Relaxed structures from a DFT study of Zn on Ga's site next to a vacancy of As in InGaAs2 (P-4m2); In and Ga in alternate (001) planes (the real alloy is mostly random)

They can include metastable forms, forms that only their symmetry keeps from distorting, and reference structures, such as a clean host or a free molecule. Many lattices were held, and may come from another functional. Learned potentials proposed many of the starting structures, and made any amorphous part.

A supercell with the defect (107 As, 53 Ga, 54 In and 1 Zn atoms), relaxed in r2SCAN:
215
Lattice="12.459 -12.459 0 12.459 12.459 0 0 0 17.7673" pbc="T T T"
In 4.147 0.016 0.003
In 8.312 0.015 0.003
In 16.608 4.138 0.009
In 20.769 4.138 0.009
As 12.46 -10.383 1.587
As 8.307 -6.231 1.603
As 12.451 -6.226 1.602
As 16.606 -6.221 1.61
As 4.151 -2.073 1.597
As 8.308 -2.073 1.597
As 12.453 -2.077 1.602
As 16.607 -2.079 1.613
As 20.77 -2.079 1.613
As 4.147 2.095 1.607
As 8.312 2.095 1.607
As 12.458 2.076 1.587
As 16.607 2.062 1.615
As 20.769 2.062 1.615
As 8.312 6.238 1.61
As 12.467 6.233 1.601
As 16.611 6.227 1.602
As 12.465 10.382 1.602
Ga 6.229 -2.071 2.939
Ga 18.688 6.202 2.949
Ga 14.527 -10.369 2.958
Ga 10.379 -6.235 2.96
Ga 14.526 -6.228 2.96
Ga 18.688 -6.225 2.958
Ga 10.38 -2.083 2.954
Ga 14.527 -2.081 2.963
Ga 18.688 -2.08 2.963
Ga 6.23 2.095 2.952
Ga 10.391 2.09 2.958
Ga 14.524 2.06 2.961
Ga 18.688 2.064 2.971
Ga 22.853 2.059 2.961
Ga 10.393 6.231 2.959
Ga 14.539 6.224 2.96
Ga 10.391 10.378 2.963
Ga 14.538 10.376 2.954
As 10.39 -8.316 4.307
As 14.519 -8.297 4.323
As 6.229 -4.157 4.278
As 10.382 -4.151 4.315
As 14.521 -4.154 4.319
As 18.688 -4.153 4.319
As 2.061 0.001 4.308
As 6.23 0.008 4.298
As 10.398 0.001 4.308
As 14.524 -0.012 4.329
As 18.688 -0.012 4.329
As 22.853 -0.012 4.33
As 14.529 4.143 4.307
As 18.688 4.142 4.325
As 6.23 4.164 4.32
As 10.399 4.162 4.323
As 10.397 8.305 4.319
As 14.536 8.308 4.315
In 8.324 -8.295 5.923
In 12.444 -8.288 5.942
In 16.603 -8.28 5.92
In 8.284 -4.189 5.892
In 12.449 -4.153 5.937
In 16.604 -4.144 5.919
In 0.007 -0.007 5.949
In 4.148 0.038 5.892
In 8.311 0.038 5.892
In 12.452 -0.007 5.949
In 16.606 -0.001 5.936
In 20.77 -0.001 5.935
In 8.315 4.179 5.92
In 12.474 4.171 5.942
In 16.594 4.164 5.923
In 8.314 8.315 5.919
In 12.469 8.306 5.937
In 16.634 8.27 5.892
As 12.455 -10.376 7.536
As 8.316 -6.215 7.53
As 16.605 -6.212 7.54
As 4.143 -2.082 7.502
As 8.316 -2.082 7.501
As 16.599 -2.082 7.543
As 20.778 -2.082 7.543
As 4.15 2.095 7.526
As 8.309 2.095 7.526
As 12.463 2.083 7.536
As 16.62 2.078 7.534
As 20.756 2.078 7.533
As 8.313 6.247 7.54
As 16.602 6.244 7.53
As 12.443 -6.215 7.561
As 12.422 -2.087 7.562
As 12.475 6.244 7.561
As 12.496 10.372 7.562
Ga 6.23 -1.627 8.621
Zn 18.688 5.764 8.623
Ga 14.531 -10.374 8.885
Ga 10.349 -6.214 8.897
Ga 14.524 -6.22 8.894
Ga 18.688 -6.21 8.884
Ga 2.106 -2.097 8.942
Ga 10.353 -2.097 8.942
Ga 14.515 -2.088 8.897
Ga 18.688 -2.104 8.888
Ga 18.689 2.02 8.916
Ga 10.387 2.085 8.885
Ga 14.547 2.077 8.886
Ga 22.83 2.077 8.886
Ga 6.229 2.157 8.869
Ga 10.394 6.239 8.894
Ga 14.568 6.245 8.897
Ga 10.403 10.371 8.897
As 10.363 -8.305 10.238
As 14.526 -8.302 10.242
As 18.688 -0.05 10.249
As 2.084 0.009 10.242
As 10.375 0.009 10.242
As 14.533 -0.002 10.239
As 22.844 -0.002 10.239
As 10.392 4.157 10.242
As 14.555 4.154 10.238
As 10.099 -4.161 10.296
As 14.445 -4.154 10.264
As 18.688 -4.159 10.26
As 6.229 0.109 10.285
As 18.689 4.047 10.289
As 6.23 4.192 10.252
As 10.473 8.305 10.264
As 14.819 8.298 10.296
In 4.715 -4.158 11.721
In 7.745 -4.158 11.722
In 12.436 -8.305 11.839
In 16.599 -8.3 11.848
In 12.286 -4.152 11.825
In 16.567 -4.151 11.837
In 0.001 0.003 11.847
In 12.458 0.003 11.847
In 8.319 4.159 11.848
In 12.482 4.154 11.838
In 8.351 8.308 11.837
In 12.631 8.307 11.825
In 4.126 -0.016 11.884
In 8.333 -0.017 11.884
In 16.608 -0.003 11.851
In 20.769 -0.003 11.851
In 16.616 4.144 11.87
In 20.761 4.144 11.87
As 8.263 -6.186 13.406
As 12.431 -6.222 13.438
As 4.191 -2.138 13.41
As 8.268 -2.137 13.411
As 12.434 -2.084 13.44
As 12.487 6.237 13.438
As 16.655 6.273 13.406
As 12.484 10.375 13.44
As 12.458 -10.379 13.452
As 16.603 -6.223 13.451
As 16.603 -2.083 13.453
As 20.774 -2.083 13.453
As 4.157 2.084 13.457
As 8.302 2.084 13.457
As 12.46 2.08 13.452
As 16.609 2.064 13.468
As 20.768 2.064 13.468
As 8.315 6.236 13.451
Ga 10.344 -6.214 14.768
Ga 14.517 -6.226 14.793
Ga 18.688 -6.226 14.799
Ga 2.109 -2.1 14.774
Ga 10.35 -2.1 14.775
Ga 14.519 -2.09 14.796
Ga 18.688 -2.09 14.802
Ga 6.229 -2.045 14.803
Ga 2.076 2.075 14.804
Ga 6.229 2.08 14.817
Ga 10.383 2.075 14.804
Ga 14.535 2.064 14.811
Ga 18.688 2.059 14.816
Ga 22.842 2.064 14.811
Ga 10.401 6.233 14.793
Ga 14.574 6.245 14.768
Ga 18.688 6.184 14.802
Ga 10.399 10.369 14.796
As 10.361 -8.298 16.136
As 6.229 -4.158 16.131
As 2.094 -0.015 16.135
As 10.365 -0.015 16.135
As 14.557 4.162 16.136
As 14.523 -8.302 16.152
As 10.363 -4.158 16.151
As 14.523 -4.158 16.158
As 18.688 -4.158 16.163
As 6.229 0.013 16.176
As 14.524 -0.015 16.158
As 18.688 -0.019 16.164
As 22.853 -0.015 16.158
As 18.688 4.128 16.18
As 6.229 4.163 16.16
As 10.395 4.157 16.152
As 10.395 8.301 16.158
As 14.555 8.301 16.151
In 12.437 -8.296 17.749
In 0.021 -0.009 17.749
In 12.438 -0.009 17.749
In 12.481 4.163 17.749
In 16.602 -8.289 17.758
In 4.176 -4.156 17.754
In 8.283 -4.156 17.754
In 12.439 -4.152 17.756
In 16.604 -4.149 17.763
In 16.604 -0.01 17.764
In 20.773 -0.01 17.764
In 8.316 4.17 17.758
In 8.314 8.31 17.763
In 12.479 8.307 17.755
